First-principles data

formula, space group, functional, remark, result
AuGa, Pnma, DFT (PBE), doubtful: it includes the strain energy of another functional's geometry, formation energy -0.17 eV/atom
Cr₃Fe₃Ge₂, P6̄m2, DFT-LDA, -, net magnetic moment 0.65 μB/atom